Simulation summary

We ran WC on a V_As^× center (site 2 of 2) in Ga3PAs2 (P3m1, No. 156) (relative to the pure elements, supercell of 24 atoms) (remark: doubtful: it includes the strain energy of another functional's geometry) and found that its formation energy is 3.08 eV.

We ran rVV10 on a neutral S-on-Se antisite in CdZnSSe (P3m1) (under +1% of biaxial strain in the (0001) plane (on the ordered crystal's own axes), 36-atom cell, from the pure elements) (remark: doubtful: it includes the strain energy of another functional's geometry) and found that its formation energy is -0.30 eV.

When a neutral Zn vacancy (site 1 of 2) in Mg3CdZn2O6 (P3m1) (36-atom cell, from the pure elements) is calculated with DFT (LDA), the formation energy is 5.93 eV.

When a P_In^× center in In4P3N (P-43m, No. 215) (relative to the pure elements, supercell of 32 atoms) is calculated with DFT-PBEsol (remark: doubtful: it includes the strain energy of another functional's geometry), the formation energy is 1.27 eV.

We ran DFT (LDA) on a V_O^× center in Ag5Pb2O6 (P-31m, No. 162) (relative to the pure elements, supercell of 26 atoms) (remark: doubtful: it includes the strain energy of another functional's geometry) and found that its formation energy is 2.65 eV.

We ran vdW-DF-cx on a V_S^× center (site 1 of 6) in a sheet of As2S3 (S-rich limit, 20-atom supercell) (remark: doubtful: it includes the strain energy of another functional's geometry) and found that its formation energy is 0.47 eV.

When a V_P^× center in ZnSnAsP (Cc, No. 9) (relative to the pure elements, supercell of 32 atoms) is calculated with DFT-PBEsol, the formation energy is 1.64 eV.

We ran PET-OMat-S (machine-learned potential) on a H_i^× center in ordered Si0.5Ge0.5 (P1, No. 1) (Ge-rich limit, 36-atom supercell) and found that its formation energy is 1.21 eV.

When a V_Mo^× center in WMoSe2Te2 (P3m1, No. 156) (relative to the pure elements, supercell of 24 atoms) is calculated with PET-OMat-S+D3(BJ) (machine-learned potential), the formation energy is 3.58 eV.

When a V_O^× center (3-fold site) in ordered Sn0.5Si0.5O2 (P-421m, No. 113) (relative to the pure elements, supercell of 24 atoms) is calculated with SevenNet-0 (machine-learned potential), the formation energy is 4.20 eV.

When a H_i^× center in LaCu2Ge2 (I4/mmm, No. 139) (relative to the pure elements, supercell of 25 atoms) is calculated with DFT-r2SCAN, the formation energy is 0.51 eV.

We ran PET-OMat-S (machine-learned potential) on a V_Sc^× center in Sc2InN3 (Immm, No. 71) (relative to the pure elements, supercell of 30 atoms) and found that its formation energy is 8.67 eV.

We ran PET-OMat-S (machine-learned potential) on a neutral Te-on-Cd antisite (site 2 of 3) in MgCd3HgTe5 (Imm2) (30-atom cell, from the pure elements) and found that its formation energy is 1.99 eV.

We ran DFT-PBE on a Ge_Si^× center in ZrSi4GeN8 (I-4, No. 82) (relative to the pure elements, supercell of 28 atoms) and found that its formation energy is 2.38 eV.

When a Cu_i^× center in TlYS2 (R-3m, No. 166) (relative to the pure elements, supercell of 28 atoms) is calculated with PET-MAD-S 1.6 (machine-learned potential), the formation energy is 1.05 eV.

When a Mo_Re^× center in MoReS4 (Pmma, No. 51) (relative to the pure elements, supercell of 24 atoms) is calculated with DFT (LDA) (remark: doubtful: it includes the strain energy of another functional's geometry), the formation energy is -1.93 eV.

When a neutral Al-on-Cu antisite in WMoCuAl5 (P4/mmm) (32-atom cell, from the pure elements) is calculated with PET-OMat-S (machine-learned potential), the formation energy is -0.73 eV.

We ran DFT-r2SCAN on a V_Hf^× center in Hf2CN (R-3m, No. 166) (relative to the pure elements, supercell of 52 atoms) (remark: doubtful: it includes the strain energy of another functional's geometry) and found that its formation energy is 4.77 eV.

We ran vdW-DF on a V_Mo^× center in ordered Mo0.5W0.5Se2 (P-6m2, No. 187) (relative to the pure elements, supercell of 24 atoms) (remark: doubtful: it includes the strain energy of another functional's geometry) and found that its formation energy is 4.18 eV.

When a neutral Hf vacancy in HfAl3 (C2/m) (32-atom cell, Al-rich) is calculated with SevenNet-0 (machine-learned potential), the formation energy is 0.64 eV.

When an O_i^× center in ilmenite-type MnNiO3 (R-3, No. 148) (relative to the pure elements, supercell of 40 atoms) is calculated with DFT-r2SCAN, the formation energy is 3.04 eV.

When a V_Mo^× center in A15 Mo3Si (Si-rich limit, 32-atom supercell) is calculated with DFT-r2SCAN (remark: doubtful: it includes the strain energy of another functional's geometry), the formation energy is 1.66 eV.

We ran DFT-r2SCAN on a V_Sc^× center in YScAlN3 (P3m1, No. 156) (relative to the pure elements, supercell of 24 atoms) (remark: doubtful: it includes the strain energy of another functional's geometry) and found that its formation energy is 9.98 eV.

We ran LAK on a V_Ti^× center (site 3 of 3) in Ti3Hf2C2N3 (R3m, No. 160) (relative to the pure elements, supercell of 40 atoms) (remark: doubtful: it includes the strain energy of another functional's geometry) and found that its formation energy is 5.87 eV.